{"formula": "monoclinic ZrO2(010) sandwiched between TiN(001) electrodes with an excess of 5.5 O atoms/nm²", "case": "Ti atom (bonded to 1 O at 2.05 Å and 5 N at 2.08 to 2.15 Å; bonded to the added O; 4.2 Å into the electrode from the electrode's outer plane) at interstitial O (2.4 Å into the electrode from the electrode's outer plane) in a stack", "xc": "PBEsol ΔSCF on r2SCAN geometries", "remark": "atoms' shifts narrowly missed their lab check; one small model of the interface; includes a wider rearrangement of the stack; atoms move off their sites", "defect-induced shift in the Ti 2p binding energy of the same atom [eV]": 0.09, "contribution of initial-state effects to the titanium 2p XPS shift compared with the same atom without the defect [eV]": 0.11, "final-state term of ΔEB(Ti 2p) relative to the same atom in the defect-free model [eV]": -0.02}
{"formula": "β-Si3N4", "sg": "No. 176", "case": "Ti_Si-H_i pair, charge +1, atom: Ti with 4 N at 1.85 to 2.00 Å and 1 H at 2.27 Å, part of the defect", "xc": "r2SCAN ΔSCF", "remark": "such values missed their lab check, which had only other elements", "Ti 2p XPS chemical shift vs. Ti on the Si site (q = 0) [eV]": 0.73, "initial-state contribution to the Ti 2p core-level shift relative to substitutional Ti on the Si site in charge state 0 [eV]": 0.82, "final-state contribution to the Ti 2p core-level shift relative to Ti on the Si site in charge state 0 [eV]": -0.09}